DFT results

We ran LAK with a full core hole on r²SCAN geometries on an O atom (neighbours Ga at 1.86 Å (which has 4 O), In at 2.06 Å (5 O), In at 2.15 Å (5 O)) in amorphous In-Ga-Zn oxide (In:Ga:Zn = 1:4:1) (defect-free, quenched sample 1, 1 eV broadening, energy scale calibrated to ZnO's measured peak) (remark: such values missed their lab check; a learned potential made the glass) and found that its O K-edge absorption onset at a cross section of 0.25 Mb is 531.98 eV, its O K-edge XAS intensity-weighted average energy (IWAE, 528–548 eV) is 538.60 eV, its photon energy of the 1st of 3 absorption maxima at the oxygen K edge is 533.5 eV, its photon energy of O K-edge absorption peak 2 of 3 is 536.5 eV and its oxygen K-edge NEXAFS peak position (3rd peak out of 3) is 547.2 eV. We ran r²SCAN on HSE06 geometries on Mg replacing Al neighboring Zr replacing Al (MgAl–ZrAl) in AlN (charge -1, spin 1/2, about Cs symmetry, nucleus: Al with 4 N at 1.87 to 1.88 Å, 2.96 Å from the atom with the most spin, mean of 2 alike) (remark: the isotropic part lacks core polarization) and found that its ²⁷Al isotropic hyperfine coupling constant is 16.4 MHz and its ²⁷Al anisotropic hyperfine constant b (A∥ = a + 2b) is 0.55 MHz. We ran r²SCAN+rVV10 on Cu on Ru(0001)-supported pseudomorphic bilayer Ni (one adatom) (remark: not checked against measurements; a lower route may have been missed; a lower site may have been missed; the adatom is metastable, as it's lower once it enters or rearranges the surface; it's partly embedded in the top layer; the added element's arrangement is assumed) and found that its Ea for hopping along the fast-diffusion direction is 0.194 eV and its adatom–substrate atom exchange barrier is 0.190 eV. We ran PBEsol on r²SCAN geometries on dissolved Co in Mo3Si (Pm-3n) (rich limits set by the pure elements or spontaneous vacancies, ignoring other compounds) (remark: not checked against measurements) and found that its activation energy for interstitial diffusion at equilibrium under Mo-rich conditions, referenced to the most stable site is 5.07 eV and its activation energy for interstitial diffusion at equilibrium under Si-rich conditions, referenced to the most stable site is 4.59 eV. We ran r²SCAN+rVV10//rev-vdW-DF2 on the reaction Si2H6* → 2 SiH3* on Ni-terminated δ-Ni2Si(100) (axes b < a < c) precovered with 5.7 Cl per nm² (periodic surface cell of 1.05 square nanometres) (remark: not checked against measurements; the layer rearranges into a higher form than its reference, and a lower one may exist; it may split as it lands) and found that its ΔE of reaction with adsorbates at infinite separation is -1.41 eV. We ran r²SCAN ΔSCF on r²SCAN+rVV10 geometries on a surface Al atom (bonded to 6 Al, and to C of the adsorbate; 0.6 Å above the adsorbate-free surface's top heavy atom) beside reacted GaEt3 (split into C4H10Ga (on Al) and C2H5 (on Al)) on bare Al(111) surface (surface coverage 0.91 nm⁻²) (remark: its lab check passed, but had no case like this; other products may be lower) and found that its Al 2p3/2 core-level binding energy relative to EF (calibrated against one experimental peak) is 72.47 eV, its aluminum 2p3/2 core-electron binding energy shift (ΔCEBE) from the same level in the substrate is -0.18 eV, its initial-state Al 2p3/2 chemical shift referenced to the substrate signal is -0.27 eV and its final-state (screening) contribution to the Al 2p3/2 binding energy shift from the substrate line is 0.09 eV. When the band of the antisymmetric stretch of H bonded to Mo and Si (mixed with the symmetric stretch of H bonded to Mo and Si; one mode per cell) at the reacting site after the step SiH2Cl* → SiH2* + Cl* (earlier: SiH2Cl2 dissociates at its bond to Cl) on pristine Mo(110) (slab model with a cell area of 1.1 nm²) is calculated with rev-vdW-DF2 (remark: not checked against measurements; the product may have lower forms), the IR intensity per cell with the field normal to the surface is 0.6 km/mol. When Fe replacing Al (FeAl) in alpha-Al2O3 (net charge: +1, number of unpaired electrons: 2) is calculated with r²SCAN + T-matrix (remark: not checked against measurements; the defect's scattering is probably a little low; a charged defect's resonance can depend on the cell's size; leaves out scattering by the defect's spin or reorientation; the change in the bonds probably reaches beyond the atoms calculated), the minimum resonant phonon-scattering frequency, sharp or broad, from the phase shifts δ(ω) is 9.1 THz. We ran RPBE//rev-vdW-DF2 on the surface reaction Si2H6* → SiH3SiH2* + H* on CoSi (100), Co/Si-terminated, carrying 1.9 EtCp per nm² beforehand (periodic surface cell of 1.56 square nanometres) (remark: it may split as it lands) and found that its barrier height from the adsorbed reactant to the transition state is 0.39 eV. When cubic SrTiO3 (Pm-3m) doped with Mo on 12.5% of the Ti sites (2.1×10²¹ cm⁻³) (non-SOC calculation, ordered array of neutral impurities, host at its undoped r2SCAN lattice constants) is calculated with LAK on r²SCAN geometries (remark: not checked against measurements; its carriers are neither clearly free nor bound), the calculated center of gravity of the majority-spin in-gap impurity band relative to the valence-band maximum is 2.23 eV, the calculated onset of the in-gap majority-spin impurity band (VBM set to zero) is 1.75 eV, the calculated top of the majority-spin in-gap impurity band relative to the VBM is 2.47 eV, the fractional occupancy f of the majority-spin impurity band within the gap is 67 %, the proportion of the impurity-induced majority-spin gap states residing on molybdenum is 61 % and the weight on the first coordination shell of Mo of the majority-spin impurity band (IB) within the bandgap is 16 %. We ran HSE06 on r²SCAN geometries on an O atom (bonded to 3 Ga; 3.95 Å from the defect) (the higher in coupling of 2 such) at interstitial H (charge +1; as a hydroxyl; nearest metals Ga at 2.4 Å, Ga at 2.5 Å, Ga at 2.7 Å, Ga at 3.0 Å and Ga at 3.5 Å) in a-Ga2O3 (remark: such values missed their lab check; a learned potential made the glass; includes a lasting rearrangement of the glass) and found that its ¹⁷O C_Q is 5.52 MHz. We ran transition-state theory with Eckart tunneling on ωB97M-V//ωB97X-D3(BJ) on the gas-phase reaction Hf(CH3O)(MeCp)2(CH3) + HOSiH2OSiH2OH → Hf(OSiH2OSiH2OH)(CH3O)(MeCp)2 + CH4 (path: direct proton transfer from the second OH; second reactant: a molecular model of a pair of neighbouring silanols; surface modeled: silica) (remark: not checked against measurements; overstated, as the saddle lies below the reactants) and found that its log10 of the ratio of reaction rate to collision rate at 100 °C in the high-pressure limit is -9.4, its log10 of the ratio of reaction rate to collision rate at 200 °C in the high-pressure limit is -9.4, its log10 of the ratio of reaction rate to collision rate at 300 °C in the high-pressure limit is -9.3 and its log10 of the ratio of reaction rate to collision rate at 400 °C in the high-pressure limit is -9.3. We ran harmonic transition-state theory on optB88-vdW//rev-vdW-DF2 on H2O* dissociation into OH* + H* on the Ir(211) surface at an acac coverage of 1.6 nm⁻² (1.82 nm² cell, acac: acetylacetonate) (remark: the same calculation in rev-vdW-DF2 missed its lab check on clean surfaces' barriers; the layer rearranges into a lower form than its reference; the layer has a lower arrangement that the search missed; counts from the reactant's rearranged layer; the top may be too high, as its layer is in a higher form than the reactant's; the search may have missed a lower arrangement of the layer) and found that its log10 k_fwd (s⁻¹) at 200 °C is 6.4, its log10 k_fwd (s⁻¹) at 300 °C is 7.5 and its log10 k_fwd (s⁻¹) at 400 °C is 8.4. When the gas-phase protolysis SiH2IOCH3 + CH3OH → SiH2(OCH3)2 + HI is calculated with ωB97M-V//ωB97X-D3(BJ) (remark: this method missed its lab check on activation energies), the H(TS) − H(separated reactants) at 298 K on the singlet (S = 0) surface is 34.2 kJ/mol. We ran PBEsol ΔSCF on r²SCAN+rVV10 geometries on an F atom (bonded to 2 Hf of the surface) of reacted F2 (split into 2 × F (on Hf)) on bare monoclinic HfO2(001) (coverage 0.95 per nm²) (remark: its lab check passed, but had no case like this; the surface is metastable, as it has a lower form; other products may be lower) and found that its F 1s core ionization energy (relative to the vacuum level of the surface with no adsorbate, calibrated using one experimental peak) is 691.05 eV. When the gas-phase abstraction Mo((CH3)3CN)2Cl2 + H → Mo((CH3)3CN)2Cl + HCl is calculated with PW6B95-D3(BJ)//ωB97X-D3(BJ) (remark: the same calculation in ωB97M-V missed its lab check on transition metals' reaction enthalpies), the ΔrH(298 K) is -18.6 kJ/mol.